Formula	Symmetry	Case	Theory	Result
Li3AuTl2	P4/mmm	-	G0W0 from r2SCAN	inelastic lifetime τ of 2 eV electrons in the G0W0 approximation 6.2 fs; electron inelastic mean free path λ at 2 eV in the G0W0 approximation 8.2 nm; electron inelastic mean free path λ at 5 eV in the G0W0 approximation 2.1 nm; G0W0 hole lifetime at 2 eV 5.3 fs; G0W0 hole inelastic mean free path at 2 eV 4.2 nm
AuBe₃Ir₂	P4/mmm	-	G0W0 from r2SCAN	inelastic lifetime τ of 2 eV electrons in the G0W0 approximation 16.9 fs; electron inelastic mean free path λ at 2 eV in the G0W0 approximation 9.7 nm; electron inelastic mean free path λ at 5 eV in the G0W0 approximation 3.1 nm; G0W0 hole lifetime at 2 eV 9.7 fs; G0W0 hole inelastic mean free path at 2 eV 4.1 nm
CSiTi₂ MAX phase	-	-	G0W0 from r2SCAN	inelastic lifetime τ of 2 eV electrons in the G0W0 approximation 7.3 fs; electron inelastic mean free path λ at 2 eV in the G0W0 approximation 2.2 nm; electron inelastic mean free path λ at 5 eV in the G0W0 approximation 0.5 nm; G0W0 hole lifetime at 2 eV 12.7 fs; G0W0 hole inelastic mean free path at 2 eV 4.0 nm
GeTeZr	P4/nmm	start: r²SCAN	G0W0 from r2SCAN	inelastic lifetime τ of 2 eV electrons in the G0W0 approximation 12.5 fs; electron inelastic mean free path λ at 2 eV in the G0W0 approximation 4.6 nm; G0W0 hole lifetime at 2 eV 12.9 fs; G0W0 hole inelastic mean free path at 2 eV 5.8 nm; electron inelastic mean free path λ at 5 eV in the G0W0 approximation 1.0 nm